Calculated properties

compound  case  method  remark  result
NbO1.82N0.45/GaN  -  dielectric-dependent PBE0  a learned potential made the glass  calculated insulator gap 3.741 eV
Fd-3m LaRh2(100) on P4/nmm Ba2OTe(001)  -  r2SCAN+rVV10  this method failed a lab check: work of separation  work of separation 1.06 J/m²
monoclinic Sr2Ru3O10(100)/orthorhombic AlInN2(010) [wurtzite (10-10)] stack  -  r2SCAN+rVV10  this method failed a lab check: work of separation  work of separation 1.81 J/m²
cubic ScPt3(111)/rhombohedral MoS2(0001) stack  -  r2SCAN+rVV10  this method failed a lab check: work of separation  work of separation 1.21 J/m²
Al0.25Ga0.75As0.4375P0.5625–GaAsP (P fraction 0.8125) heterointerface, strained to Al0.8125Ga0.1875P (001)  -  HSE06+SOC  -  electron barrier from the first layer into the second 0.131 eV; hole barrier from the first layer into the second 0.046 eV; calculated first layer's gap 1.913 eV; calculated second layer's gap 2.090 eV
TiAl(101) on LiF(001) (rock salt structure)  -  r2SCAN+rVV10 with HSE06 band edges  -  electron barrier 4.87 eV
interstitial oxygen segregated at the TiN(001)/Si(001) interface  sheet concentration of 1.35×10¹⁴ atoms/cm²  r²SCAN  an idealized interface; this method failed its lab check  electron barrier 0.53 eV; hole barrier 0.25 eV
crystalline AlIr deposited on HfO2, with 2 O/nm² at the interface  -  r2SCAN with HSE06 band edges  a learned potential made the glass; doubtful  hole barrier 3.652 eV
cubic Rb2O(111)/tetragonal BaCu2O2(001) stack  -  r2SCAN+rVV10  -  work of separation 1.01 J/m²; shortest distance across 1.78 Å; interface dipole -1.43 eV
KTa0.5Sb0.5O3/LaGaO3 on LaGaO3(001)  -  a dielectric-dependent hybrid+SOC  -  hole barrier from the first layer into the second -0.447 eV; calculated first layer's gap 5.542 eV; calculated second layer's gap 5.822 eV
Ti0.7Nd0.3O1.85/GaN  -  r2SCAN with hybrid band edges  a learned potential made the glass; this method failed a lab check: barrier for electrons; 4f levels left out  electron barrier 0.89 eV
crystalline HfAlC2 deposited on HfO2, with 2 O/nm² at the interface  -  r2SCAN with HSE06 band edges  a learned potential made the glass; doubtful  hole barrier 4.454 eV
amorphous Y0.7Si0.3O1.41N0.16 on SiGe3  -  dielectric-dependent PBE0  a learned potential made the glass; this method failed its lab check  calculated insulator gap 5.708 eV
R-3m Al4C3(0001) on Pn-3m Cu2O(111)  -  r2SCAN+rVV10 with HSE06 band edges  -  valence offset (film less substrate) -0.42 eV; conduction offset (film less substrate) -0.23 eV
InGaAs (In fraction 0.375)–In0.5Ga0.5As0.875P0.125 heterointerface, strained to AlAs0.875Sb0.125 (110)  -  HSE06+SOC  -  electron barrier from the first layer into the second 0.048 eV; hole barrier from the first layer into the second 0.032 eV; calculated first layer's gap 0.830 eV; calculated second layer's gap 0.909 eV
crystalline Cu deposited on ZrO2, with 7 O/nm² at the interface  -  r²SCAN  a learned potential made the glass; this method failed its lab check  effective work function 5.481 eV